We ran r²SCAN on Zn2Pt6Pd (space group C2/m) and found that its spectral width of the indefinite-permittivity range is 0.00 eV and its average interband dielectric loss factor ε″ over the 800–2500 nm band is 49. We ran r²SCAN on In3PdMg3Ge2 (space group P-62m) and found that its spectral width of the indefinite-permittivity range is 0.00 eV and its average interband dielectric loss factor ε″ over the 800–2500 nm band is 35. When In8PdNa2 (space group P4/mmm) is calculated with r²SCAN, the spectral width of the indefinite-permittivity range is 0.00 eV and the average interband dielectric loss factor ε″ over the 800–2500 nm band is 61. When TaHf2Se6 (space group C2/m) is calculated with r²SCAN+rVV10, the spectral width of the indefinite-permittivity range is 0.45 eV and the average interband dielectric loss factor ε″ over the 800–2500 nm band is 2.3. When Mg5AgAu4 (space group P4/mmm) is calculated with r²SCAN, the spectral width of the indefinite-permittivity range is 0.00 eV and the average interband dielectric loss factor ε″ over the 800–2500 nm band is 24. We ran r²SCAN on Ca6ZnGa (space group I4/mmm) and found that its spectral width of the indefinite-permittivity range is 0.00 eV and its average interband dielectric loss factor ε″ over the 800–2500 nm band is 32. When Al5Cu6Ca (space group Fddd) is calculated with r²SCAN, the spectral width of the indefinite-permittivity range is 0.00 eV and the average interband dielectric loss factor ε″ over the 800–2500 nm band is 49. When BiPd3Te (space group P2/m) is calculated with r²SCAN, the spectral width of the indefinite-permittivity range is 0.00 eV and the average interband dielectric loss factor ε″ over the 800–2500 nm band is 35.